Calculated properties

(11-20)-oriented trigonal BaCa2Br6 surface (P-31m, No. 162), 7.4-Å-thick slab / DFT-r2SCAN / VBM depth below vacuum 7.14 eV
tetragonal V2IrCo2 (P4/mbm, No. 127) / DFT-r2SCAN / density 11.38 g cm⁻³ / average nearest-neighbor distance 2.365 Å / a 6.582 Å / lattice parameter c 2.776 Å / average nearest-neighbor distance around V (CN = 6) 2.400 Å
CaPt2O4 (P42/mmc) / optB86b-vdW / electronic density of states near the Fermi level (within about 0.4 eV) 0.626 states/eV per atom
TaS2, Br substituting for S in a sheet, 1 in 24 / optPBE-vdW (remark: doubtful: it includes the strain energy of another functional's geometry) / energy of substitution -0.20 eV
(100)-oriented tetragonal CaLa2ThN4 surface (I4/mmm, No. 139), 5.1-Å-thick slab / HSEsol / VBM depth below vacuum 3.09 eV
rhombohedral Al6As5Sb (R3, No. 146), neutral interstitial Sb (Sb_i), 48-atom supercell, elemental reference states / optB86b-vdW (remark: doubtful: it includes the strain energy of another functional's geometry) / energy of formation 3.59 eV
(110)-oriented tetragonal Ru2RhNi2Al5 surface (P4mm, No. 99), 4.2-Å-thick slab / vdW-DF-C09 (remark: doubtful: it includes the strain energy of another functional's geometry) / specific surface energy 2.58 J/m^2
orthorhombic TiVO4 (Pmma, No. 51) / DFT-HSE06 (remark: doubtful) / computed bandgap 0.69 eV
orthorhombic Ba3PtAs4 (Immm, No. 71), neutral missing Ba atom (v_Ba) (8-fold site), 40-atom supercell, elemental reference states / PET-OMAD-S (machine-learned potential) / energy of formation 3.45 eV
(11-20)-oriented trigonal BeZnTe2 surface (P3m1, No. 156), 6.2-Å-thick slab / DFT-HSE06 / computed bandgap 2.54 eV
zincblende BeSe, Sn-for-Be substitution (Sn_Be), 1-in-16 replacement / B3LYP / computed E_gap (HOMO-LUMO) 2.079 eV
(11-20)-oriented rhombohedral YSiO surface (R-3m, No. 166), 5.6-Å-thick slab / EV93 (remark: doubtful) / work function φ 3.08 eV
(10-10)-oriented hexagonal SrIrZn2 surface (P6_3/mmc, No. 194), 7.4-Å-thick slab / DFT-r2SCAN (remark: doubtful) / electronic density of states near the Fermi level (within about 0.2 eV) 0.345 states/eV per atom
Pd5CuSe8 (I-4m2), neutral Pd vacancy (4-fold site), 28-atom cell / DFT-r2SCAN / electronic density of states near the Fermi level (within about 0.4 eV) 0.467 states/eV per atom
TiPt3Se8 (P2/m) / DFT (LDA) (remark: doubtful: it includes the strain energy of another functional's geometry) / ΔE_f -0.51 eV/atom
hexagonal Zr5Pb3P (P6_3/mcm, No. 193), neutral missing P atom (v_P), 36-atom supercell, elemental reference states / DFT-PBEsol / energy of formation 2.61 eV
Ruddlesden-Popper Ba2ZrO4 (I4/mmm, No. 139), In-for-Zr substitution (In_Zr), 1-in-5 replacement / HSEsol / computed width of the largest electronic gap close to E_F 4.206 eV / computed E_gap (HOMO-LUMO) 0.544 eV / total magnetic moment per cell 1 Bohr magnetons / largest atomic spin magnetic moment 0.359 Bohr magnetons
trigonal MgZn5S5Se (P3m1, No. 156), neutral missing Se atom (v_Se), 48-atom simulation cell / HISS / computed width of the largest electronic gap close to E_F 2.024 eV / computed E_gap (HOMO-LUMO) 2.024 eV
HfZr2TaSe8 (C2/m), Sb substituting for Se (site 4 of 4), 1 in 16 / rev-vdW-DF2 (remark: doubtful: it includes the strain energy of another functional's geometry) / energy of substitution 2.21 eV
orthorhombic NbWMoCo5 (Amm2, No. 38), neutral Mo on the W site (Mo_W), 32-atom simulation cell / DFT-PBEsol / electronic density of states near the Fermi level (within about 0.4 eV) 1.083 states/eV per atom / spin polarisation near the Fermi level 1.54 % / total magnetic moment per cell 3.228 Bohr magnetons / largest atomic spin magnetic moment 0.466 Bohr magnetons
LiAuH2 (R-3m), (11-20) surface, 11.0 Å film / DFT-PBEsol / conduction band minimum below the vacuum level 4.00 eV
ZrTiFe2Ir2Al2 (P-4m2) / DFT-r2SCAN / a 4.284 Å / lattice parameter c 6.086 Å
TaMnPt2 (P4/mmm), Nb substituting for Ta, 1 in 8 / DFT-r2SCAN / a 3.898 Å / lattice parameter c 3.969 Å / avg. dopant–NN distance (12 neighbors) 2.778 Å / relative change in volume per atom 0.168 %
4H-CdBr2, free-standing 2D crystal, 4-layer slab / r2SCAN+D4 / VBM depth below vacuum 7.63 eV